Calculations on SiGeS4 (P-3m1, no. 164) (1:1 superlattice) with RPA@r²SCAN yield a formation energy of -0.6 eV/atom.
Calculations on PNBrCl (Cm) (2 + 2 superlattice) with MS1 (remark: doubtful: it includes the strain energy of another functional's geometry) yield a formation energy of -0.5 eV/atom.
With r2SCAN, we obtain for intermetallic Ti4NiPt (P4/nmm, no. 129) (2:2 superlattice) a formation energy of -0.5 eV/atom.
With SevenNet-0 (machine-learned potential), we obtain for intermetallic Fe3Ru (P63/mmc, no. 194) a formation energy of -0.1 eV/atom.
With r2SCAN, we obtain for In3Ga3P4As2 (C222) (1 + 1 superlattice) a formation energy of -0.4 eV/atom.
With SevenNet-0 (machine-learned potential), we obtain for Ca2Ni3CuSiGe (P3m1, no. 156) (1:1 superlattice) a formation energy of -0.5 eV/atom.
Calculations on intermetallic Ir3PtCoNi (Pc, no. 7) (2:2 superlattice) with PET-OMat-S (machine-learned potential) yield a formation energy of 0.1 eV/atom.
With r2SCAN, we obtain for BaSrCoGe (barium strontium cobalt germanide) (Pm, no. 6) (2:2 superlattice) a formation energy of -0.2 eV/atom.
Calculations on RbTlK2Cd2O4 (P4mm) (1 + 1 superlattice) with HSE06 yield a formation energy of -0.9 eV/atom.
Calculations on NaAlTe2 (P-3m1) with MACE-MPA-0 (machine-learned potential) yield a formation energy of -0.6 eV/atom.
With PET-OMAD-S (machine-learned potential), we obtain for Y4CdPdAg2 (P4/nmm) (2 + 2 superlattice) a formation energy of -0.5 eV/atom.
Calculations on Zn2Hg4TeSSe4 (Cm, no. 8) (1:1 superlattice) with LDA (remark: doubtful: it includes the strain energy of another functional's geometry) yield a formation energy of -0.3 eV/atom.
Calculations on intermetallic MoWAl10 (P321, no. 150) (2:2 superlattice) with rSCAN yield a formation energy of -0.2 eV/atom.
Calculations on intermetallic NbMoW6 (Pmmn, no. 59) (2:2 superlattice) with MS0 (remark: doubtful: it includes the strain energy of another functional's geometry) yield a formation energy of 0.0 eV/atom.
Calculations on Li2Se2AsPS2 (Pm) (3 + 3 superlattice) with LDA yield a formation energy of -0.7 eV/atom.
Calculations on Cu4SnGeS2Te4 (Pmn21) (2 + 2 superlattice) with PET-OMat-S (machine-learned potential) yield a formation energy of -0.2 eV/atom.